Simulation summary

When V_{Zn} in inverse spinel Zn2SnO4 (Imma) (4c site (0.25, 0.25, 0.25)) is calculated with HSE (remark: further charges may be stable), the (0/-2) level relative to the valence band maximum is 1.10 eV and the (0/-2) level's depth below the conduction band minimum is 1.72 eV.
We ran HSE on Sn on Si's site next to interstitial F in diamond cubic Si (Fd-3m) and found that its (+1/-1) level relative to the valence band maximum is 0.71 eV and its (+1/-1) level's depth below the conduction band minimum is 0.44 eV.
We ran DD-RSH-CAM on F_{S} in ordered ZnSe0.875S0.125 (F-43m) and found that its (+1/-1) level relative to the valence band maximum is 2.49 eV and its (+1/-1) level's depth below the conduction band minimum is 0.62 eV.
When Ti_{Ta} in sulvanite-type Cu3TaTe4 is calculated with r²SCAN+rVV10 with HSE06 band edges, the (0/-1) level relative to the valence band maximum is 0.10 eV and the (0/-1) level's depth below the conduction band minimum is 1.62 eV.
When N_{O} in ilmenite-type CuVO3 (R-3) is calculated with r²SCAN with HSE06 band edges, the (0/-1) level relative to the valence band maximum is 0.14 eV and the (0/-1) level's depth below the conduction band minimum is 1.32 eV.
When Pr_{Sr} in ordered Ba0.8Sr0.2O (I4/m) is calculated with r²SCAN with HSE06 band edges (remark: 4f levels left out), the (+1/0) level relative to the valence band maximum is 3.49 eV and the (+1/0) level's depth below the conduction band minimum is 0.00 eV.
When V_{Ag} in Ag2GaBS4 (I-4) (2c site (0, 0.5, 0.25)) is calculated with r²SCAN with HSE06 band edges, the (0/-1) level relative to the valence band maximum is 0.14 eV and the (0/-1) level's depth below the conduction band minimum is 2.68 eV.
When S_{O} in Si5O(PO4)6 (R-3) (18f site, fractional coordinates 0.02, 0.82, 0.41) is calculated with HSE, the (+1/0) level relative to the valence band maximum is 0.83 eV and the (+1/0) level's depth below the conduction band minimum is 7.01 eV.
When Ca vacancy in Ca3SiO (Imma) (site 8g at 0.25 0.52 0.25) is calculated with HSE, the (0/-1) level relative to the valence band maximum is 0.00 eV, the (0/-1) level's depth below the conduction band minimum is 0.59 eV, the (-1/-2) level relative to the valence band maximum is 0.01 eV and the (-1/-2) level's depth below the conduction band minimum is 0.58 eV.
We ran HSE on P vacancy in Ba2CaAl2P4 (C2/m) (site 4i at 0.47 0 0.25) (remark: further charges may be stable) and found that its (+1/0) level relative to the valence band maximum is 1.00 eV and its (+1/0) level's depth below the conduction band minimum is 0.02 eV.
When F on O's site in YBiO3 (Pnma) (site 8d at 0.18 0.57 0.66) is calculated with HSE, the (+1/-1) level relative to the valence band maximum is 2.81 eV and the (+1/-1) level's depth below the conduction band minimum is 1.13 eV.
When H_{i} in NaPrO2 (I41/amd) is calculated with DD-RSH-CAM (remark: 4f levels left out), the (+1/-1) level relative to the valence band maximum is 4.91 eV and the (+1/-1) level's depth below the conduction band minimum is 1.40 eV.
We ran r²SCAN with HSE06 band edges on V_{O} in MgTa2O6 (Pbcn) (Wyckoff position 8d at (0.08, 0.12, 0.59)) and found that its (+2/+1) level relative to the valence band maximum is 3.95 eV, its (+2/+1) level's depth below the conduction band minimum is 1.81 eV, its (+1/0) level relative to the valence band maximum is 4.42 eV, its (+1/0) level's depth below the conduction band minimum is 1.34 eV, its (0/-1) level relative to the valence band maximum is 5.28 eV and its (0/-1) level's depth below the conduction band minimum is 0.48 eV.
We ran PBE0 on Sn on In's site next to W on In's site in InGaZnO4 (P2/m) (an ordered alloy) (remark: Sn_In–W_In(+4) may not be converged) and found that its (+4/+3) level relative to the valence band maximum is 2.22 eV.
When In_{Cd} in Cu2CdSiTe2S2 (Fmm2) is calculated with HSE, the (+1/0) level relative to the valence band maximum is 0.71 eV, the (+1/0) level's depth below the conduction band minimum is 0.46 eV, the (0/-1) level relative to the valence band maximum is 0.79 eV and the (0/-1) level's depth below the conduction band minimum is 0.38 eV.
When Al_{Zn} in La2Zn2O5 (Pnma) (on the 4a site, fractional coordinates 0, 0, 0) is calculated with r²SCAN with HSE06 band edges (remark: further charges may be stable), the (+1/-1) level relative to the valence band maximum is 2.95 eV and the (+1/-1) level's depth below the conduction band minimum is 0.44 eV.